Simulation summary

As1 N3 Nb4 (C2, #5) was studied in PET-MAD-S 1.6 (machine-learned potential), where its volume equals 12.7 Å3/atom. Within MACE-MPA-0 (machine-learned potential), O12 Si3 Ti2 Zr1 (P1, #1) is found to have a volume of 16.8 Å3/atom. Within DFT-PBE, Rb4MoSeS3 (R3m) is found to have a total magnetic moment per atom of 0.22 Bohr magnetons per atom. the Ge1 O4 Ti1 (010) surface (Cmmm, #65) (9.6 Å film) was studied in PW91, where its EA equals 6.69 eV. Ga substituting for Mn (GaMn) in Cs1 F6 Mn1 Rb1 (F-43m, #216) (1 in 4) was studied in DFT-PBEsol, where its lattice parameter a equals 8.718 Å, its average distance from the dopant site to its 6 nearest neighbors equals 1.914 Å and its atomic volume change ΔΩ/Ω0 equals 0.951 %. A neutral vacant Se site (VSe) (site 1 of 2) in ordered In0.25Ga0.75Se0.5S0.5 (P3m1, #156) (32-atom cell, from the pure elements) was studied in vdW-DF2 (remark: doubtful: it includes the strain energy of another functional's geometry), where its formation energy equals 1.75 eV. Within DFT-PBE, a neutral vacant Se site (VSe) (site 1 of 3) in ordered WS0.5Se1.5 (P-3m1, #164) (36-atom cell) is found to have a calculated widest DOS gap near the Fermi level EF of 0.724 eV and a calculated HOMO-LUMO energy gap ΔEHL of 0.724 eV. Within mBJ, Ge2 Hf1 O16 Si1 Sn4 (Fmmm, #69) is found to have an electron effective mass of 0.32 m₀. The (110) facet of CrB4 (chromium tetraboride) (Immm, #71) (7.2 Å film) was studied in DFT-PBE (remark: doubtful), where its WF equals 5.19 eV. the As2 Hg1 O6 (11-20) surface (P-31m, #162) (5.0 Å film) was studied in DFT-PBE, where its IP equals 7.29 eV. Au2 Cu1 (P-3m1, #164) was studied in PET-MAD-S 1.6 (machine-learned potential), where its volume equals 15.9 Å3/atom. Within DFT-PBEsol, Li3 Nb1 Te4 (P-43m, #215) is found to have a directional harmonic mean hole mass ⟨1/mh*⟩⁻¹ of 1.124 m₀, a modulus of rigidity (Hill average) of 2.78 GPa, an isotropic Young's modulus in the Voigt–Reuss–Hill (VRH) scheme of 7.45 GPa, an elastic stiffness constant C11 of 20.27 GPa, an elastic stiffness constant C12 of 1.62 GPa and an elastic stiffness constant C44 of 0.84 GPa. Within MACE-MPA-0 (machine-learned potential), ZnSiP2 (zinc silicon phosphide) (P3m1, #156) is found to have a formation enthalpy of -0.21 eV atom⁻¹. Measurements on ZnSiP2 (I-42d) find a formation enthalpy of -123.9 kJ/mol. Within DFT-PBE, the Ag2 Y3 (100) surface (P4/mbm, #127) (8.3 Å film) is found to have a WF of 3.39 eV. the hcp ruthenium (0001) surface (12.9 Å film) was studied in DFT-PBE, where its density of states N(E) averaged over approximately EF ± 0.2 eV equals 1.035 states/eV per atom. Mo5 Ti2 (Fmmm, #69) was studied in DFT-PBEsol, where its density of states N(E) averaged over approximately EF ± 0.4 eV equals 0.892 states/eV per atom.